* OH-terminated α-cristobalite SiO$_{2}$(101) (4.9 single silanols/nm²), etch step (*CH2)2(*O)SiF + H(g) → (*CH2)(*O)SiHF + *CH2• (H• breaking the Si-C back bond, from the Si side; CH2 in place of two of the site's O neighbours), cell area 1.63 nm²: r2SCAN+rVV10 zero-point correction to the activation barrier from the adsorbed state 0.10 eV, zero-point correction to the adsorption energy before reaction 0.04 eV